Computed values

crystal & case & theory & remark & result \\
\hline
α-cristobalite SiO₂(101) surface with 4.9 single silanol groups/nm² & reaction O-W(NtBu)2(NMe2)* + H2O2 → O-W(NtBu)2(OOH)* + HNMe2 (co-reactant's ligand exchange; following O-H* + W(NtBu)2(NMe2)2 → O-W(NtBu)2(NMe2)* + HNMe2; the grafted W is bonded to one O of the surface), lateral cell size 1.63 nm² & r2SCAN+rVV10 & - & highest occupied level of the slab (after the step, with any gaseous product gone, relative to vacuum) -5.99 eV; lowest unoccupied level of the slab (after the step, with any gaseous product gone, relative to vacuum) -2.17 eV; change in the cell's outward dipole (after the step, with any gaseous product gone, from the surface before the step) 0.08 e Å \\
amorphous InGaZnO4 with 6.9 OH per nm² & reaction O-H* + GaCl3 → O-GaCl2* + HCl (first ligand exchange), 1.16 nm² cell & r2SCAN+rVV10 & one patch of a glass that a learned potential made & highest occupied level of the slab (before the step, relative to vacuum) -5.86 eV; lowest unoccupied level of the slab (before the step, relative to vacuum) -3.99 eV; highest occupied level of the slab (after the step, with any gaseous product gone, relative to vacuum) -6.77 eV; lowest unoccupied level of the slab (after the step, with any gaseous product gone, relative to vacuum) -4.94 eV \\
bare hexagonal La2O3(0001) & etch step *LaBr2 + HBr(g) → *LaBr2-Br + H (on 1 O), where Br is shared with La (HBr splitting its H-Br bond; once the site has reacted with 2 HBr), 1.20 nm² cell & r2SCAN+rVV10 & - & highest occupied level of the slab (before the step, relative to vacuum) -6.53 eV; lowest unoccupied level of the slab (before the step, relative to vacuum) -2.41 eV; change in the cell's outward dipole (with the products adsorbed, from the surface before the step) -0.15 e Å \\
dimerized Si₀.₅Ge₀.₅(100)-(2×1) with all dimer atoms singly capped by hydrogen & etch step (*Ge)(*Si)(*SiH)Ge(OH) + H2O(g) → (*Si)(*SiH)Ge(OH)2 + *GeH (H2O breaking the Ge-Ge back bond), Ge bound before reaction to one O (1.81 Å), two Si (2.40 and 2.47 Å) and another Ge (2.45 Å), of which the 2.45 Å bond breaks, 1.22 nm² in-plane cell & r2SCAN+rVV10 & its k-points omit Γ, so the gap may be too wide; one random arrangement of the alloy & highest occupied level of the slab (before the step, relative to vacuum) -5.07 eV; lowest unoccupied level of the slab (before the step, relative to vacuum) -3.41 eV \\
β-Si₃N₄(0001) surface with 6.0 NH₂/nm² and 6.0 NH/nm² & reaction N-H* + Al(iBu)3 → N-Al(iBu)2* + isobutane (first ligand exchange), lateral cell size 1.50 nm² & r2SCAN+rVV10 & - & highest occupied level of the slab (after the step, with any gaseous product gone, relative to vacuum) -4.44 eV; lowest unoccupied level of the slab (after the step, with any gaseous product gone, relative to vacuum) -0.89 eV; change in the cell's outward dipole (after the step, with any gaseous product gone, from the surface before the step) -0.16 e Å \\
H-terminated Ge(111) (one H per surface Ge atom) & etch step (*Ge)GeH2F → *GeH + GeHF(g) (GeHF leaving), 1.25 nm² slab model & r2SCAN+rVV10 & its k-points omit Γ, so the gap may be too wide & highest occupied level of the slab (before the step, relative to vacuum) -4.82 eV; lowest unoccupied level of the slab (before the step, relative to vacuum) -3.33 eV; highest occupied level of the slab (after the step, with any gaseous product gone, relative to vacuum) -4.69 eV \\
clean AlAs(001)-c(4×4)β & reaction As4(g) → As4* (adsorption of a growth species), lateral cell size 1.28 nm² & r2SCAN+rVV10 & its k-points omit Γ, so the gap may be too wide & highest occupied level of the slab (before adsorption, relative to vacuum) -5.33 eV; lowest unoccupied level of the slab (before adsorption, relative to vacuum) -4.16 eV; highest occupied level of the slab (with the molecule adsorbed, relative to vacuum) -5.31 eV; lowest unoccupied level of the slab (with the molecule adsorbed, relative to vacuum) -4.15 eV \\
hydroxylated monoclinic ZrO2(001), with 7.5 bridging OH per nm² & reaction O-H* + InMe3 → O-InMe2* + CH4 (first ligand exchange), 1.07 nm² cell & r2SCAN+rVV10 & - & highest occupied level of the slab (after the step, with any gaseous product gone, relative to vacuum) -6.38 eV; lowest unoccupied level of the slab (after the step, with any gaseous product gone, relative to vacuum) -2.47 eV; change in the cell's outward dipole (after the step, with any gaseous product gone, from the surface before the step) 0.15 e Å \\
4H-SiC(0001), with one OH on each top Si atom & reaction O-H* + TiCl4 → O-TiCl3* + HCl (first ligand exchange), lateral cell size 0.98 nm² & r2SCAN+rVV10 & on the hexagonally stacked one of this polytype's two terraces & highest occupied level of the slab (after the step, with any gaseous product gone, relative to vacuum) -7.03 eV; lowest unoccupied level of the slab (after the step, with any gaseous product gone, relative to vacuum) -4.75 eV; change in the cell's outward dipole (after the step, with any gaseous product gone, from the surface before the step) -0.67 e Å \\